Calculated properties

Si(100)-(2×1):H with one H on each dimer atom, etch step (*Si)SiBr3 + Br(g) → *Si• + SiBr4(g) (Br• breaking the last Si-Si back bond; once the site has reacted with 2 HBr), 1.18 nm² supercell / r2SCAN+rVV10 / silicon-bromine distance in the transition-state geometry, for the bond that forms 2.83 angstrom / Si···Si separation in the transition state, a bond that is broken 2.53 angstrom / lower bound on the barrier's imaginary frequency along the reaction coordinate at the transition state 180 cm⁻¹